Task: estimate the optB86b-vdW result for a bilayer of PtSSe (S-Pt-Se from the bottom) on SnS2 in AbC AbC stacking (sites lettered from the bottom, anions in capitals, strained to a common lattice) (remark: not checked against measurements).
Answer: E_VBM − E_vac (top side) -5.486 eV and vacuum-aligned CBM (top-side vacuum reference) -4.769 eV

Task: estimate the r2SCAN+rVV10 result for octafluorocyclobutane adsorbed on Si(111), with one Cl on each top Si atom (molecularly adsorbed at 0.87 per nm²).
Answer: shortest nonbonded distance from F of the adsorbed species to Cl of the substrate surface 3.22 Å

Q: What does HSE06-D3(BJ)//r2SCAN+rVV10 give for the reaction O-H* + Ti(NEtMe)4 → O-Ti(NEtMe)3* + HNEtMe (first ligand exchange) on hydroxylated (001) surface of anatase TiO2, bearing 4.7 terminal OH groups per square nanometre (1.28 nm² slab cell) (remark: not checked against measurements)?
A: The energy of the separated products relative to the separated reactants is -1.87 eV, the ΔE_rxn from the separated reactants to the separated products, at the most favourable site found is -1.94 eV, the reaction energy ΔE, separated reactants → adsorbed products (before desorption) is -1.86 eV and the desorption energy of the gas-phase product is -0.01 eV.

Task: estimate the PBEsol ΔSCF on r2SCAN geometries result for a calcium-on-yttrium substitution paired with an aluminum-on-yttrium substitution in C-type Y2O3 (charge -1, on the Y site with 6 O at 2.25 to 2.33 Å, atom: Al with 4 O at 1.85 to 1.88 Å, part of the defect) (remark: such values missed their lab check, which had only other elements).
Answer: ΔEB(Al 2p) relative to Al_Y (q = 0) -0.37 eV

Q: What does r²SCAN give for an O atom (bonded to 2 In and 1 Zn; to 2 In and 1 Ga without the defect; 1.54 Å from the defect) at an O vacancy (charge +2; the missing O was bonded to 2 In and 1 Zn; nearest metals Zn at 1.9 Å, In at 1.9 Å, In at 2.3 Å, In at 3.1 Å and In at 3.2 Å) in amorphous In-Ga-Zn oxide (In:Ga:Zn = 4:1:1) (remark: not checked against measurements; a learned potential made the glass; without the cell's charged background, about 0.2 eV higher per unit of positive charge; with the core hole its sign may differ)?
A: The ΔEB(O 1s, initial state) with respect to the pristine-film O average is -0.17 eV and the initial-state O 1s core-level binding energy shift relative to the same atom in the defect-free structure is 0.09 eV.

Q: What does HSE06 give for a single oxygen vacancy near the interface between (100)-oriented orthorhombic HfO2 and the amorphous Al2O3 beneath it (4.2 Å deep in the a-Al2O3 layer measured from interface 1, bonded to 3 Al) (remark: one site in one model; not converged with the cell's size; a lower structure may be missing; this method missed its lab check)?
A: The effective correlation energy U for defect charge q = +1 is -0.33 eV.

Q: What does HISS give for interstitial H near the interface of Si3N4 on Si(111) (2.4 Å into the Si from interface 2, bonded to 1 Si at charge +1, bonded to 1 Si at charge -1) (remark: one site in one model; the same calculation in HSE06 missed its lab check)?
A: The effective correlation energy U for defect charge q = 0 is -0.61 eV.

Task: estimate the DD-r2SCAN result for a gallium monovacancy paired with an iron-on-gallium substitution in gallium nitride (GaN) (μ_tot(q = +1) = 3 μB, μ_tot(q = 0) = 2 μB) (remark: the spin is unsure; may be a broken-symmetry spin state; such values missed their lab check).
Answer: lattice relaxation energy in charge state +1, starting from the relaxed structure of charge state 0 0.58 eV, Huang–Rhys factor in charge state +1, starting from the geometry of charge state 0 15, effective vibrational energy ħΩ of the charge +1 state along the +1/0 configuration coordinate 34 meV, lattice relaxation energy in charge state 0, starting from the relaxed structure of charge state +1 0.41 eV, Huang–Rhys factor in charge state 0, starting from the geometry of charge state +1 10 and effective vibrational energy ħΩ of the charge 0 state along the +1/0 configuration coordinate 31 meV

Q: What does HSE06 give for a gallium-on-silicon substitution paired with an arsenic-on-silicon substitution in quartz (SiO2) (P3_221, #154) (ground-state structure at each charge state q) (remark: not checked against measurements)?
A: The (+1/0) charge transition level above the VBM is 0.49 eV, the dε(+1/0)/dP, referenced to the VBM is 20 meV/GPa and the d(EC − ET)/dp, +1/0 level is 85 meV/GPa.

Q: What does optB88-vdW//rev-vdW-DF2 give for the dissociation of adsorbed (CH3)2NNH2 into adsorbed CH3N(CH2)NH2 and H on F-precovered Mo(110) (10.7 F atoms per nm²) (simulation cell of 1.12 nm² in the surface plane) (remark: the same calculation in rev-vdW-DF2 missed its lab check on clean surfaces' barriers; the layer rearranges into a higher form than its reference, and a lower one may exist; the layer has a lower arrangement that the search missed; the barrier may be too high, as the path starts above the reactants' lowest state)?
A: The activation barrier relative to the adsorbed reactant is 0.90 eV.

Q: What does LAK on r2SCAN geometries give for an O atom (bonded to 1 In and 2 Ga; 3.20 Å from the defect) at an O vacancy (charge +2; the missing O was bonded to 1 In and 2 Ga; nearest metals Ga at 2.1 Å, In at 2.3 Å, Ga at 2.4 Å, Ga at 3.0 Å and In at 3.5 Å) in amorphous In-Ga oxide (In:Ga = 1:1) (remark: such values missed their lab check; a learned potential made the glass)?
A: The C_Q (e²qQ/h) of ¹⁷O is 4.67 MHz.

Task: estimate the rev-vdW-DF2 result for a 6-atom Nb cluster on monolayer MoSe2 (lowest form found, unreacted with the surface) (remark: the same calculation in r2SCAN+rVV10 missed its lab check).
Answer: energy gain per atom on clustering of isolated adatoms (positive if clustering is favourable) 2.63 eV, E_(N−1) + E1 − EN (adsorbed clusters and isolated adatom) 3.49 eV, excess energy per atom relative to the bulk metal 2.27 eV and energy required to break up into separate 3- and 3-atom clusters on the surface 4.33 eV

Task: estimate the r²SCAN result for a periodically ordered alloy containing 1 B_Al per 8 Al lattice sites in aluminum nitride (AlN) (P6_3mc, #186) (wurtzite phase, neutral Al7BN8 cell with P3m1 symmetry, under uniaxial tensile stress in the [0001] direction) (remark: the structure may change to another form before the highest stress).
Answer: tensile Cauchy stress σ at a strain of 19.1% 34.0 GPa, tensile Cauchy stress σ at a strain of 20.3% 33.0 GPa and tensile Cauchy stress σ at a strain of 21.6% 31.0 GPa

Q: What does binary-encounter-Bethe (BEB) theory on G0W0 levels//ωB97X-D3(BJ) give for gaseous Ge(SiH3)2 (name: bis(silyl)germanium) (remark: not checked against measurements)?
A: The Maxwellian-averaged ionization rate coefficient at an electron temperature of 2 eV is 8.2e-16 m³/s, the Maxwellian-averaged ionization rate coefficient at an electron temperature of 3 eV is 5.5e-15 m³/s, the Maxwellian-averaged ionization rate coefficient at an electron temperature of 5 eV is 3e-14 m³/s and the Maxwellian-averaged ionization rate coefficient at an electron temperature of 10 eV is 1.3e-13 m³/s.

Task: estimate the HSE06 on r2SCAN geometries result for an In atom (bonded to 5 O; 2.98 Å from the defect) at an O vacancy holding two H (charge +2; as one H on metal and a hydroxyl; the missing O was bonded to 4 Zn; nearest metals Zn at 1.7 Å, Zn at 2.0 Å, Zn at 2.2 Å, Zn at 2.6 Å and In at 3.1 Å) in amorphous indium-zinc oxide (1:5 In:Zn) (remark: such values missed their lab check, which had only other elements; a learned potential made the glass; includes a lasting rearrangement of the glass).
Answer: ¹¹⁵In NQCC (C_Q) 179 MHz

Q: What does harmonic transition-state theory on r2SCAN+rVV10//rev-vdW-DF2 give for the reaction SiH3Cl* → SiH3* + Cl* on Si-terminated tetragonal WSi2(112) precovered with 4.8 CH3 per nm² (1.24 nm² cell) (remark: the same calculation in rev-vdW-DF2 missed its lab check on clean surfaces' barriers; the barrier may be too high, as the path starts above the reactants' lowest state; the surface itself rearranges; the layer rearranges into a higher form than its reference, and a lower one may exist; DFT didn't follow the whole path)?
A: The log10 of the forward rate constant in s⁻¹ at 200 °C is -6.8, the log10 of the forward rate constant in s⁻¹ at 300 °C is -3.6, the log10 of the forward rate constant in s⁻¹ at 400 °C is -1.4, the log10(k_rev/s⁻¹) at 300 °C, per site at unit coverages is 1.0 and the log₁₀ of the reaction probability per gas-surface collision at 300 °C, without blocking by the layer is -17.1.

Task: estimate the r2SCAN+rVV10 result for the reaction O-H* + Zn(iPr)2 → O-Zn(iPr)* + C3H8 (first ligand exchange) on hydroxylated wurtzite ZnO(0001), with 5.6 bridging OH per nm² (1.08 nm² cell) (remark: the polar slab has an unscreened field).
Answer: TS distance between the H and C atoms that become bonded 1.43 Å, TS distance between the Zn and O atoms that become bonded 2.49 Å, R(O-H) in the transition-state geometry, bond broken 1.23 Å, R(Zn-C) in the transition-state geometry, bond broken 2.21 Å and lower bound on ν‡ (imaginary mode, absolute value) 1157 cm⁻¹

Q: What does rev-vdW-DF2 on r2SCAN+rVV10 geometries give for one CO2 molecule on suspended single-layer hexagonal BN containing an 16-atom vacancy of four rings fused as in pyrene, with 10 edge atoms each passivated by a single H (side-asymmetric relaxed defect, upper side defined by convention) (remark: r2SCAN+rVV10 missed its lab check on the few such cases measured; partly strain, at r2SCAN+rVV10's lattice constant; only a gas that has settled in a well meets a barrier)?
A: The permeation transition-state energy relative to the gas phase is -0.151 eV.

Q: What does PBE0-D3(BJ)/SMD//B3LYP-D4 give for the aqueous cleavage of the Ge-O bond of Ge(GeH3)(OH)2-OGeH3 (a cluster model of germanium's native oxide) by F⁻ (with 3 extra explicit water molecules and 1 M etchant, via an associative route) (remark: this method missed its lab check; the change with temperature is unreliable)?
A: The per-bond log10 TST rate (rate in s⁻¹) for 1 M etchant at T = 80 °C is 0.0.

Task: estimate the HSE06 result for an O vacancy with added S near the interface of amorphous HfO2 on amorphous InGaZn4O7 (0.2 Å into the amorphous HfO2 from interface 1) (remark: one site in one model; the defect moves or rebonds away from this site; a lower structure may be missing; the passivant doesn't stay bonded at the defect; includes a wider rearrangement of the stack; an unsure charge correction; its depth differs with its charge; not checked against measurements).
Answer: ΔEr of passivation with orthorhombic S8 as source (ΔEr < 0 exothermic), EF = midgap of a-InGaZn4O7 -2.36 eV and H2S passivation energy with H2 as by-product, negative when exothermic, Fermi level mid-gap in amorphous InGaZn4O7 -1.94 eV

Q: What does r2SCAN molecular dynamics give for the recoil ejection of Hf from the surface of HfO2(-111) (monoclinic), bare then modified, O ⟶ 2 F at 3.1 nm⁻² (kick along the outward normal to the Hf atom, which has 4 Hf-O and 3 Hf-F bonds to the surface and lies 1.78 Å below the highest atom, 1.31 nm² cell at 0 K, one trajectory after a recoil of 23.71 eV, the departing fragment being the kicked atoms with any ligands that hung on them, less any that have broken away)?
A: The decelerating force on the departing fragment at 10.21 fs is 6.67 eV/Å, the decelerating force on the departing fragment at 21.79 fs is 7.54 eV/Å, the decelerating force on the departing fragment at 34.71 fs is 7.41 eV/Å, the decelerating force on the departing fragment at 46.87 fs is 7.74 eV/Å, the decelerating force on the departing fragment at 63.83 fs is 7.14 eV/Å and the decelerating force on the departing fragment at 85.08 fs is 6.29 eV/Å.

Task: estimate the r²SCAN result for interfacial Re in the Cu(111)/Ta-TaN(0001) coincidence interface (Ta-terminated TaN, WC structure type) (interfacial solute density of one atom per 0.66 nm², 4:3 surface cells in coincidence at 30°, TaN side strained by -0.6% and -0.6%) (remark: this method missed its lab check; an idealized interface, with no sites tried inside the TaN; the host has moments that may be an artifact; the conductor would break within itself first).
Answer: Rice-Wang change in work of separation per solute atom, solute on the Cu fracture surface (negative if embrittling) 1.46 eV and change in work of separation per area for cleavage that leaves the solute on copper 0.35 J/m2

Q: What does HSE06 (relaxed in HSE06) give for H interstitial in amorphous In-Si-Zn-O (In:Si:Zn = 3:1:2) (sample-averaged value) (remark: a learned potential made the glass; not checked against measurements; the RPA puts such levels lower in energy; some of its traps are shallow in r2SCAN, and may ionise in a larger cell)?
A: The (+1/-1) charge transition level below the conduction band minimum, between the most stable site of each charge state is -0.42 eV.

Q: What does r2SCAN with a full core hole give for an O atom (neighbours Ga at 1.89 Å (which has 4 O), In at 2.11 Å (5 O), Ga at 2.16 Å (5 O), In at 2.21 Å (6 O)) in amorphous indium gallium zinc oxide with an atomic ratio of In:Ga:Zn = 1:4:1 (undefected host, quenched structure no. 2, broadening width 1 eV, energies corrected to reproduce the experimental peak in ZnO) (remark: such values missed their lab check; a learned potential made the glass)?
A: The O K-edge absorption onset at a cross section of 0.25 Mb is 532.36 eV, the center of gravity of the O K-edge absorption from 528 to 548 eV is 538.74 eV, the X-ray absorption peak energy Ep (O K edge, 1st of 4 peaks) is 534.6 eV, the photon energy of O K-edge absorption peak 2 of 4 is 537.2 eV, the oxygen K-edge NEXAFS peak position (3rd peak out of 4) is 540.5 eV and the energy of the 4th of 4 peaks in the oxygen K-edge X-ray absorption spectrum is 546.8 eV.

Task: estimate the r²SCAN result for a single extra Mg atom in B- and P-containing silicate glass (BPSG) with 3 B and 2 P per 14 Si (q = 0, ensemble mean over amorphous models, lowest-energy site in each) (remark: the glass is a bond-switching model).
Answer: net Bader charge of Mg 1.78 e and net magnetic moment (spin) 0.0 μB

Q: What does r2SCAN with a full core hole give for an O atom (neighbours Ga at 1.88 Å (which has 4 O), Ga at 1.92 Å (5 O), Ga at 1.92 Å (5 O)) in amorphous indium-gallium oxide (1:5 In:Ga) (undefected host, quenched structure no. 4, broadening width 1 eV, energies corrected to reproduce the experimental peak in ZnO) (remark: such values missed their lab check; a learned potential made the glass)?
A: The O K-edge absorption onset at a cross section of 0.25 Mb is 532.87 eV, the center of gravity of the O K-edge absorption from 528 to 548 eV is 538.96 eV, the X-ray absorption peak energy Ep (O K edge, 1st of 3 peaks) is 534.5 eV, the photon energy of O K-edge absorption peak 2 of 3 is 537.6 eV and the oxygen K-edge NEXAFS peak position (3rd peak out of 3) is 541.2 eV.

Task: estimate the HSE06+rVV10 on r2SCAN+rVV10 geometries result for individual Fe atom on a free-standing 1H-MoSe2 membrane with a hole of one Mo atom and the six Se atoms bonded to it (remark: the same calculation in r2SCAN+rVV10 missed its lab check; the empty opening is metastable; a lower state that displaces an atom of the sheet isn't counted).
Answer: Eb at the lowest-energy site, relative to the free atom (positive = bound) 4.36 eV and energy of the lowest-energy site referenced to the adatom on the pristine sheet -3.63 eV

Q: What does PBE0-D3(BJ)//ωB97X-D3(BJ) give for the gas-phase dissociation ScCp2H → ScCpH + Cp (remark: not checked against measurements)?
A: The bond dissociation energy at 0 K is 4.34 eV.

Q: What does rev-vdW-DF2 give for subsurface H interstitial at the Al-terminated θ-CuAl2(001) surface (1.4 H nm⁻², minimum-energy site for 2.15 Å ≤ depth ≤ 5 Å)?
A: The H vibrational frequency (lowest of three modes, frozen lattice) is 512 cm⁻¹, the frequency ν of the second stiffest of the three localized H modes with the host held fixed is 597 cm⁻¹ and the H local vibrational mode (LVM) frequency, highest of three, host frozen is 1789 cm⁻¹.

Q: What does r2SCAN+rVV10 give for a ferroelectric o-phase (Pca21) ZrO2 (001) layer between two grounded W (110) contacts (8 cation planes thick, bcc W strained to fit the film, abrupt single-domain model, polarization counted from cubic fluorite, with 1/2 O added and 1/2 H added for each outermost cation at its top interface, polarized away from the top interface) (remark: not checked against measurements)?
A: The out-of-plane zero-field polarization of the structure at the film center, relative to cubic fluorite is 59.0 μC/cm², the electric displacement D at the film center is 60.2 μC/cm², the out-of-plane strain at the film centre with respect to bulk constrained to the same in-plane lattice is -0.3 % and the bulk value of the average out-of-plane cation–anion polar shift is 0.29 Å.

Q: What does RPBE//r2SCAN+rVV10 give for the reaction O(surface) + Br2(g) → 2 Br(surface) + 1/2 O2(g) on TiO2-terminated tetragonal SrTiO3 (001), bare before modification, with 0.8 O/nm² substituted by 2 Br each (lateral cell area of 1.21 nm²) (remark: not checked against measurements)?
A: The average reaction energy from zero to this coverage is -0.18 eV.

Q: What does HSE06 on r2SCAN geometries give for an In atom (neighbours O at 2.14, 2.15, 2.26 and 2.32 Å; H at 1.73 Å; nearest metal Zn at 3.08 Å; 1.73 Å from the defect) at an O vacancy with one H 2.9 Å away (charge -1; as H on metal; the missing O was bonded to 2 In, 1 Ga and 1 Zn; the metals nearest to the vacant site are Ga at 1.6 Å, In at 1.9 Å, Zn at 2.3 Å, In at 2.3 Å and Zn at 3.0 Å) in amorphous In-Ga-Zn oxide (In:Ga:Zn = 2:1:1) (remark: such values missed their lab check, which had only other elements; a learned potential made the glass; it may ionize in a larger cell; metals trap two of the electrons, and in HSE06 such forms are almost never as stable as charge +1)?
A: The ¹¹⁵In NQCC (C_Q) is -439 MHz and the asymmetry parameter η of the electric field gradient tensor is 0.20.